evGW0@r2SCAN gives HgAlSbTe (R3m) a computed VBM–CBM gap of 1.02 eV.

HSE12 predicts that Ti2ZnGa (I4/mmm) has a computed VBM–CBM gap of 0.00 eV.